Simulation summary

[r²SCAN] Nb2Ir2In [P4/mbm], (100) surface, 7.7 Å film: work function = 4.25 eV
[MS0] MgHf2Ir3 [P4/mmm, tetragonal], (101) surface plane, 15.0 Å film: work function = 3.64 eV
[r²SCAN] Ti6GaN, thin film exposing the (11-20) face, about 12 Å thick (on the ordered crystal's own axes): work function = 3.70 eV
[GGA-PBEsol] NiAl2, (100) film, about 8 Å thick ({100} on the underlying tetragonal axes), with In for the outermost Al: work function = 4.40 eV